Calculated properties

When a Zn atom (neighbours O at 2.01, 2.02 and 2.26 Å; H at 1.66 Å; nearest metal Ga at 2.85 Å; 1.66 Å from the defect) at an O vacancy holding one H (charge 0; as H on metal; the missing O was bonded to 2 Ga and 2 Zn; nearest metals Zn at 1.9 Å, Ga at 2.0 Å, Zn at 2.4 Å, Ga at 2.4 Å and Zn at 3.4 Å) in amorphous Ga-Zn oxide (Ga:Zn = 2:1) is calculated with HSE06 on r2SCAN geometries (remark: a learned potential made the glass; it may ionize in a larger cell; this form is never the stable one in HSE06), the net s spin on the atom (in its PAW sphere) is 0.008 electrons, the net p spin on the atom (in its PAW sphere) is 0.020 electrons and the net d spin on the atom (in its PAW sphere) is 0.014 electrons.
We ran LAK on r2SCAN geometries on an O atom (neighbours Ga at 1.84 Å (which has 4 O), Ga at 1.90 Å (4 O), Zn at 2.00 Å (4 O); 2.46 Å from the defect) at an O vacancy with one H 2.4 Å away (charge 0; as H on metal; the missing O was bonded to 1 Ga and 2 Zn; the metals nearest to the vacant site are Zn at 1.6 Å, Ga at 1.8 Å, Ga at 2.7 Å, Zn at 2.9 Å and Zn at 3.4 Å) in amorphous indium gallium zinc oxide with an atomic ratio of In:Ga:Zn = 1:3:6 (remark: a learned potential made the glass; this form is never the stable one in HSE06) and found that its net s spin on the atom (in its PAW sphere) is 0.004 electrons and its net p spin on the atom (in its PAW sphere) is 0.040 electrons.
When an O atom (neighbours Ga at 1.88 Å (which has 4 O), Zn at 2.01 Å (3 O), Zn at 2.06 Å (4 O), Zn at 2.10 Å (4 O); 2.31 Å from the defect) at an O vacancy holding one H (charge 0; as H on metal; the missing O was bonded to 2 Ga and 1 Zn; nearest metals Zn at 1.6 Å, Ga at 2.0 Å, Ga at 2.6 Å, Ga at 3.2 Å and Zn at 3.2 Å) in amorphous Ga-Zn mixed oxide with a molar Ga-to-Zn ratio of 1:2 is calculated with LAK on r2SCAN geometries (remark: a learned potential made the glass; it may ionize in a larger cell; this form is never the stable one in HSE06), the net s spin on the atom (in its PAW sphere) is 0.008 electrons and the net p spin on the atom (in its PAW sphere) is 0.068 electrons.
When an O atom (neighbours Ga at 1.82 Å (which has 3 O), Zn at 1.92 Å (4 O), Zn at 1.96 Å (4 O); 3.21 Å from the defect) at an O vacancy holding one H (charge 0; as H on metal; the missing O was bonded to 1 Ga and 2 Zn; nearest metals Zn at 1.6 Å, Ga at 1.9 Å, Zn at 1.9 Å, Zn at 3.1 Å and Zn at 3.5 Å) in amorphous Ga-Zn mixed oxide with a molar Ga-to-Zn ratio of 1:5 is calculated with HSE06 on r2SCAN geometries (remark: a learned potential made the glass; it may ionize in a larger cell; this form is never the stable one in HSE06), the net s spin on the atom (in its PAW sphere) is 0.006 electrons and the net p spin on the atom (in its PAW sphere) is 0.062 electrons.
We ran LAK on r2SCAN geometries on an O atom (neighbours Ga at 1.89 Å (which has 4 O), Zn at 1.98 Å (4 O), In at 2.13 Å (4 O), Ga at 2.18 Å (5 O); 3.51 Å from the defect) at an O vacancy holding one H (charge 0; as H on metal; the missing O was bonded to 2 In and 2 Ga; nearest metals Ga at 2.0 Å, In at 2.1 Å, Ga at 2.2 Å, In at 2.2 Å and Zn at 3.4 Å) in amorphous In-Ga-Zn oxide (In:Ga:Zn = 2:3:1) (remark: a learned potential made the glass; it may ionize in a larger cell; this form is never the stable one in HSE06) and found that its net s spin on the atom (in its PAW sphere) is 0.009 electrons and its net p spin on the atom (in its PAW sphere) is 0.049 electrons.
We ran r²SCAN on a Ga atom (neighbours O at 1.84, 1.86 and 1.88 Å; nearest metal Ga at 3.01 Å; 2.94 Å from the defect) with the most spin in its sphere at an O vacancy holding one H (charge 0; as H on metal; the missing O was bonded to 1 In and 2 Ga; nearest metals Ga at 1.8 Å, In at 2.2 Å, Ga at 2.3 Å, Ga at 3.3 Å and Ga at 3.7 Å) in amorphous In-Ga oxide (In:Ga = 1:2) (remark: a learned potential made the glass; this form is never the stable one in HSE06) and found that its net s spin on the atom (in its PAW sphere) is 0.130 electrons, its net p spin on the atom (in its PAW sphere) is 0.123 electrons and its net d spin on the atom (in its PAW sphere) is 0.001 electrons.
We ran HSE06 on r2SCAN geometries on a Ga atom (neighbours O at 1.87, 1.88 and 1.90 Å; H at 1.73 Å; nearest metal Ga at 2.91 Å; 1.66 Å from the defect) at an O vacancy holding one H (charge 0; as H on metal; the missing O was bonded to 2 Ga and 1 Zn; nearest metals Ga at 1.7 Å, Ga at 1.8 Å, Zn at 2.0 Å, Zn at 3.8 Å and In at 3.8 Å) in a-InGaZnO4 (remark: a learned potential made the glass; it may ionize in a larger cell; this form is never the stable one in HSE06) and found that its net s spin on the atom (in its PAW sphere) is 0.007 electrons, its net p spin on the atom (in its PAW sphere) is 0.025 electrons and its net d spin on the atom (in its PAW sphere) is 0.018 electrons.
We ran r²SCAN on an In atom (neighbours O at 2.12, 2.12, 2.50, 2.58 and 2.65 Å; H at 2.02 Å; nearest metal Ga at 3.03 Å; 1.86 Å from the defect) with the most spin in its sphere at an O vacancy holding one H (charge 0; as H on metal; the missing O was bonded to 1 In, 1 Ga and 1 Zn; nearest metals In at 1.9 Å, Ga at 1.9 Å, Zn at 2.3 Å, Ga at 3.5 Å and Ga at 3.7 Å) in amorphous indium gallium zinc oxide with an atomic ratio of In:Ga:Zn = 1:4:1 (remark: a learned potential made the glass; it may ionize in a larger cell; this form is never the stable one in HSE06) and found that its net s spin on the atom (in its PAW sphere) is 0.169 electrons, its net p spin on the atom (in its PAW sphere) is 0.033 electrons and its net d spin on the atom (in its PAW sphere) is -0.002 electrons.
We ran HSE06 on r2SCAN geometries on an O atom (neighbours Ga at 1.85 Å (which has 4 O), Zn at 1.94 Å (4 O), Zn at 1.98 Å (4 O), Zn at 2.27 Å (3 O); 4.71 Å from the defect) at an O vacancy holding one H (charge 0; as H on metal; the missing O was bonded to 1 Ga and 3 Zn; nearest metals Zn at 1.9 Å, Zn at 2.1 Å, Ga at 2.1 Å, Zn at 3.0 Å and Ga at 3.3 Å) in amorphous Ga-Zn mixed oxide with a molar Ga-to-Zn ratio of 1:1 (remark: a learned potential made the glass; the structure isn't a minimum in HSE06; it may ionize in a larger cell; this form is never the stable one in HSE06) and found that its net s spin on the atom (in its PAW sphere) is 0.014 electrons and its net p spin on the atom (in its PAW sphere) is 0.035 electrons.
We ran LAK on r2SCAN geometries on an In atom (neighbours O at 2.11, 2.11, 2.19 and 2.29 Å; nearest metal Zn at 3.28 Å; 2.32 Å from the defect) with the most spin in its sphere at an O vacancy holding one H (charge 0; as H on metal; the missing O was bonded to 3 In; nearest metals In at 2.1 Å, In at 2.2 Å, In at 2.3 Å, Ga at 3.0 Å and Zn at 3.4 Å) in amorphous indium gallium zinc oxide with an atomic ratio of In:Ga:Zn = 4:2:3 (remark: a learned potential made the glass; it may ionize in a larger cell; this form is never the stable one in HSE06) and found that its net s spin on the atom (in its PAW sphere) is 0.192 electrons, its net p spin on the atom (in its PAW sphere) is 0.052 electrons and its net d spin on the atom (in its PAW sphere) is -0.004 electrons.
When an O atom (neighbours Zn at 2.04 Å (which has 5 O), Zn at 2.06 Å (4 O), In at 2.08 Å (4 O), In at 2.33 Å (6 O); 2.31 Å from the defect) at an O vacancy with one H 4.3 Å away (charge 0; as H on metal; the missing O was bonded to 2 In and 2 Zn; the metals nearest to the vacant site are Zn at 1.9 Å, In at 2.1 Å, Zn at 2.2 Å, Zn at 2.6 Å and Zn at 3.2 Å) in amorphous In-Ga-Zn oxide (In:Ga:Zn = 1:1:2) is calculated with HSE06 on r2SCAN geometries (remark: a learned potential made the glass; it may ionize in a larger cell; this form is never the stable one in HSE06), the net s spin on the atom (in its PAW sphere) is 0.005 electrons and the net p spin on the atom (in its PAW sphere) is 0.049 electrons.
We ran HSE06 on r2SCAN geometries on an In atom (neighbours O at 2.10, 2.17, 2.18 and 2.20 Å; H at 1.83 Å; nearest metal In at 3.25 Å; 1.83 Å from the defect) at an O vacancy holding one H (charge 0; as H on metal; the missing O was bonded to 3 In; nearest metals In at 2.0 Å, In at 2.3 Å, Zn at 2.8 Å, In at 2.8 Å and Zn at 3.2 Å) in amorphous In-Zn mixed oxide with a molar In-to-Zn ratio of 1:1 (remark: a learned potential made the glass; it may ionize in a larger cell; this form is never the stable one in HSE06) and found that its net s spin on the atom (in its PAW sphere) is -0.002 electrons, its net p spin on the atom (in its PAW sphere) is 0.000 electrons and its net d spin on the atom (in its PAW sphere) is 0.003 electrons.
When an In atom (neighbours O at 2.13, 2.15, 2.15, 2.19 and 2.21 Å; nearest metal In at 3.29 Å; 5.07 Å from the defect) at an O vacancy holding one H (charge 0; as H on metal; the missing O was bonded to 1 In, 1 Ga and 1 Zn; nearest metals Ga at 2.0 Å, In at 2.1 Å, Zn at 2.5 Å, Zn at 3.3 Å and Zn at 3.7 Å) in amorphous indium gallium zinc oxide with an atomic ratio of In:Ga:Zn = 5:1:6 is calculated with HSE06 on r2SCAN geometries (remark: a learned potential made the glass; it may ionize in a larger cell; this form is never the stable one in HSE06), the net s spin on the atom (in its PAW sphere) is 0.002 electrons, the net p spin on the atom (in its PAW sphere) is 0.001 electrons and the net d spin on the atom (in its PAW sphere) is 0.000 electrons.
When an H atom (neighbours In at 1.86 Å (which has 4 O), In at 2.17 Å (4 O), In at 2.43 Å (4 O); nearest O at 2.88 and 3.04 Å) at an O vacancy holding one H (charge 0; as H on metal; the missing O was bonded to 3 In; nearest metals In at 2.1 Å, In at 2.1 Å, In at 2.2 Å, In at 3.1 Å and Zn at 3.5 Å) in amorphous In-Zn mixed oxide with a molar In-to-Zn ratio of 5:1 is calculated with LAK on r2SCAN geometries (remark: a learned potential made the glass; the structure isn't a minimum in HSE06; it may ionize in a larger cell; this form is never the stable one in HSE06), the net s spin on the atom (in its PAW sphere) is 0.010 electrons.
We ran LAK on r2SCAN geometries on an In atom (neighbours O at 2.00, 2.13, 2.15, 2.17 and 2.17 Å; nearest metal Zn at 2.98 Å; 4.38 Å from the defect) at an O vacancy holding one H (charge 0; as H on metal; the missing O was bonded to 3 In; nearest metals In at 2.1 Å, In at 2.2 Å, In at 2.8 Å, In at 2.9 Å and In at 3.5 Å) in amorphous In-Zn mixed oxide with a molar In-to-Zn ratio of 2:1 (remark: a learned potential made the glass; the structure isn't a minimum in HSE06; this form is never the stable one in HSE06) and found that its net s spin on the atom (in its PAW sphere) is -0.002 electrons, its net p spin on the atom (in its PAW sphere) is -0.002 electrons and its net d spin on the atom (in its PAW sphere) is 0.000 electrons.
We ran r²SCAN on an H atom (neighbours Zn at 1.62 Å (which has 3 O), In at 1.84 Å (4 O); nearest O at 2.44 and 2.70 Å) at an O vacancy with one H 2.9 Å away (charge 0; as H on metal; the missing O was bonded to 3 In; the metals nearest to the vacant site are In at 2.1 Å, In at 2.5 Å, In at 2.6 Å, Ga at 2.7 Å and Ga at 3.1 Å) in amorphous indium gallium zinc oxide with an atomic ratio of In:Ga:Zn = 2:1:3 (remark: a learned potential made the glass; the structure isn't a minimum in HSE06; it may ionize in a larger cell; this form is never the stable one in HSE06) and found that its net s spin on the atom (in its PAW sphere) is 0.009 electrons.
When an O atom (neighbours Zn at 1.91 Å (which has 4 O), Zn at 2.00 Å (4 O), In at 2.15 Å (5 O), In at 2.27 Å (4 O); 2.49 Å from the defect) at an O vacancy with one H 3.9 Å away (charge 0; as H on metal; the missing O was bonded to 1 In and 3 Zn; the metals nearest to the vacant site are In at 1.9 Å, Zn at 1.9 Å, In at 2.4 Å, In at 2.6 Å and Zn at 3.2 Å) in amorphous In-Zn mixed oxide with a molar In-to-Zn ratio of 1:2 is calculated with r²SCAN (remark: a learned potential made the glass; it may ionize in a larger cell; this form is never the stable one in HSE06), the net s spin on the atom (in its PAW sphere) is 0.007 electrons and the net p spin on the atom (in its PAW sphere) is 0.068 electrons.
We ran HSE06 on r2SCAN geometries on an O atom (neighbours Ga at 1.85 Å (which has 3 O), Zn at 1.90 Å (4 O), In at 2.05 Å (5 O); 3.2 Å from the defect) at an O vacancy holding one H (charge 0; as H on metal; the missing O was bonded to 2 Ga and 1 Zn; nearest metals Zn at 1.7 Å, Ga at 1.9 Å, Ga at 1.9 Å, Ga at 3.1 Å and Zn at 3.3 Å) in amorphous indium gallium zinc oxide with an atomic ratio of In:Ga:Zn = 1:2:1 (remark: a learned potential made the glass; it may ionize in a larger cell; this form is never the stable one in HSE06) and found that its net s spin on the atom (in its PAW sphere) is 0.010 electrons and its net p spin on the atom (in its PAW sphere) is 0.050 electrons.
We ran LAK on r2SCAN geometries on an O atom (neighbours Zn at 1.81 Å (which has 3 O), Zn at 1.91 Å (4 O), Zn at 1.95 Å (4 O); 3.3 Å from the defect) at an O vacancy with one H 2.0 Å away (charge 0; as H on metal; the missing O was bonded to 4 Zn; the metals nearest to the vacant site are Zn at 1.9 Å, Zn at 1.9 Å, Zn at 2.3 Å, Zn at 2.4 Å and Zn at 3.4 Å) in amorphous In-Zn mixed oxide with a molar In-to-Zn ratio of 1:5 (remark: a learned potential made the glass; it may ionize in a larger cell; this form is never the stable one in HSE06) and found that its net s spin on the atom (in its PAW sphere) is 0.002 electrons and its net p spin on the atom (in its PAW sphere) is 0.029 electrons.
When a Ga atom (neighbours O at 1.85, 1.85, 1.85 and 1.90 Å; nearest metal In at 2.95 Å; 2.27 Å from the defect) at an O vacancy with one H 3.9 Å away (charge 0; as H on metal; the missing O was bonded to 1 In and 2 Ga; the metals nearest to the vacant site are Ga at 1.8 Å, In at 1.8 Å, Ga at 2.3 Å, In at 3.3 Å and Ga at 3.5 Å) in amorphous In-Ga mixed oxide with a molar In-to-Ga ratio of 1:5 is calculated with LAK on r2SCAN geometries (remark: a learned potential made the glass; this form is never the stable one in HSE06), the net s spin on the atom (in its PAW sphere) is -0.002 electrons, the net p spin on the atom (in its PAW sphere) is -0.002 electrons and the net d spin on the atom (in its PAW sphere) is 0.003 electrons.
We ran HSE06 on r2SCAN geometries on an O atom (neighbours Ga at 1.87 Å (which has 3 O), Ga at 1.90 Å (5 O), Zn at 1.94 Å (3 O); 2.88 Å from the defect) at an O vacancy with one H 2.9 Å away (charge 0; as H on metal; the missing O was bonded to 3 Ga; the metals nearest to the vacant site are Ga at 1.7 Å, Ga at 1.8 Å, Ga at 2.2 Å, Ga at 3.4 Å and Ga at 3.4 Å) in amorphous Ga-Zn mixed oxide with a molar Ga-to-Zn ratio of 5:1 (remark: a learned potential made the glass; this form is never the stable one in HSE06) and found that its net s spin on the atom (in its PAW sphere) is 0.008 electrons and its net p spin on the atom (in its PAW sphere) is 0.071 electrons.
When a Zn atom (neighbours O at 1.94, 1.96 and 2.04 Å; nearest metal Ga at 2.55 Å; 1.87 Å from the defect) at an O vacancy holding one H (charge 0; as H on metal; the missing O was bonded to 1 In, 1 Ga and 2 Zn; nearest metals Zn at 1.9 Å, Ga at 1.9 Å, Zn at 2.4 Å, In at 2.4 Å and Ga at 2.6 Å) in amorphous indium gallium zinc oxide with an atomic ratio of In:Ga:Zn = 3:2:1 is calculated with LAK on r2SCAN geometries (remark: a learned potential made the glass; this form is never the stable one in HSE06), the net s spin on the atom (in its PAW sphere) is 0.043 electrons, the net p spin on the atom (in its PAW sphere) is 0.057 electrons and the net d spin on the atom (in its PAW sphere) is 0.022 electrons.
We ran r²SCAN on an O atom (neighbours Ga at 1.89 Å (which has 3 O), In at 2.12 Å (5 O), In at 2.24 Å (6 O), In at 2.61 Å (6 O); 3.39 Å from the defect) at an O vacancy with one H 2.0 Å away (charge 0; as H on metal; the missing O was bonded to 1 In, 1 Ga and 1 Zn; the metals nearest to the vacant site are Ga at 1.7 Å, In at 2.3 Å, Zn at 2.6 Å, Zn at 2.9 Å and Ga at 3.4 Å) in amorphous indium gallium zinc oxide with an atomic ratio of In:Ga:Zn = 2:1:1 (remark: a learned potential made the glass; this form is never the stable one in HSE06) and found that its net s spin on the atom (in its PAW sphere) is 0.002 electrons and its net p spin on the atom (in its PAW sphere) is 0.045 electrons.
We ran HSE06 on r2SCAN geometries on an O atom (neighbours Ga at 1.95 Å (which has 5 O), Ga at 2.11 Å (4 O), In at 2.18 Å (4 O), In at 2.32 Å (6 O); 2.69 Å from the defect) at an O vacancy with one H 3.1 Å away (charge 0; as H on metal; the missing O was bonded to 1 In and 2 Ga; the metals nearest to the vacant site are Ga at 1.9 Å, Ga at 2.2 Å, In at 2.2 Å, Ga at 2.6 Å and Ga at 3.5 Å) in amorphous In-Ga mixed oxide with a molar In-to-Ga ratio of 1:1 (remark: a learned potential made the glass; it may ionize in a larger cell; this form is never the stable one in HSE06) and found that its net s spin on the atom (in its PAW sphere) is 0.015 electrons and its net p spin on the atom (in its PAW sphere) is 0.083 electrons.
We ran HSE06 on r2SCAN geometries on an In atom (neighbours O at 2.06, 2.08 and 2.08 Å; nearest metal In at 3.27 Å; 2.82 Å from the defect) with the most spin in its sphere at an O vacancy holding one H (charge 0; as H on metal; the missing O was bonded to 1 Ga and 2 Zn; nearest metals Ga at 1.9 Å, Zn at 2.0 Å, Zn at 2.3 Å, In at 2.8 Å and Zn at 3.5 Å) in amorphous indium gallium zinc oxide with an atomic ratio of In:Ga:Zn = 1:1:4 (remark: a learned potential made the glass; it may ionize in a larger cell; this form is never the stable one in HSE06) and found that its net s spin on the atom (in its PAW sphere) is 0.173 electrons, its net p spin on the atom (in its PAW sphere) is 0.081 electrons and its net d spin on the atom (in its PAW sphere) is 0.006 electrons.
We ran r²SCAN on an In atom (neighbours O at 2.11, 2.15, 2.18, 2.19, 2.20 and 2.30 Å; nearest metal In at 3.16 Å; 5.14 Å from the defect) at an O vacancy holding one H (charge 0; as H on metal; the missing O was bonded to 2 In and 1 Ga; nearest metals In at 2.1 Å, Ga at 2.2 Å, In at 2.4 Å, Zn at 3.8 Å and In at 3.9 Å) in amorphous In-Ga-Zn oxide (In:Ga:Zn = 10:1:1) (remark: a learned potential made the glass; it may ionize in a larger cell; this form is never the stable one in HSE06) and found that its net s spin on the atom (in its PAW sphere) is 0.002 electrons, its net p spin on the atom (in its PAW sphere) is 0.000 electrons and its net d spin on the atom (in its PAW sphere) is 0.000 electrons.
When a Ga atom (neighbours O at 1.83, 1.85, 1.85 and 1.88 Å; nearest metal Ga at 2.82 Å; 5.21 Å from the defect) at an O vacancy holding one H (charge 0; as H on metal; the missing O was bonded to 3 Ga; nearest metals Ga at 1.8 Å, Ga at 2.3 Å, Ga at 2.8 Å, Ga at 3.1 Å and Ga at 3.6 Å) in a-Ga2O3 is calculated with LAK on r2SCAN geometries (remark: a learned potential made the glass; this form is never the stable one in HSE06), the net s spin on the atom (in its PAW sphere) is 0.001 electrons, the net p spin on the atom (in its PAW sphere) is -0.001 electrons and the net d spin on the atom (in its PAW sphere) is 0.003 electrons.